Calculated properties

At the DFT (PBE) level, BaIr2P2 (I4/mmm) shows a magnetic moment of 0.0 μB/atom.